Calculated properties

Calculations on a dilute C solute on Si's site in Pt2Si [I4/mmm] with r2SCAN (remark: with a chemical potential of -1.88 eV for the replaced atom) yield a ΔH_sol (elemental solute reference) of 3.51 eV.